With r2SCAN, we obtain for Na migration by the interstitial mechanism in Mo2C (Pbcn) (axes a < c < b) a Bader charge on Na in the most stable configuration of 0.69 e, a Na magnetic moment in the lowest-energy configuration of 0 Bohr magnetons, a ground-state relaxation volume of 12.9 Å3, a nearest sodium-molybdenum separation in the lowest-energy state of 2.34 angstrom and a nearest sodium-carbon separation in the lowest-energy state of 2.36 angstrom.